## tetragonal lutetium zirconium titanium phosphide (LuZrTi$_2$P$_2$) (I4mm, #107), (001) biaxial strain, ε$_∥$ = +1.5%, ε$_⊥$ = 0
r²SCAN results
electronic density of states near the Fermi level (within about 0.2 eV): 0.710 states/eV per atom
energy difference ΔE with respect to the unstrained lattice: 7.650 meV/atom
average in-plane stress (tensile positive): 4.557 GPa

## NaLiBe2As2 (P-3m1)
r²SCAN results
frequency of the lowest Γ-point optical mode (negative values denote imaginary frequencies): 70.71 cm⁻¹
average ε$_∞$: 7.905
directionally averaged long-wavelength refractive index: 2.812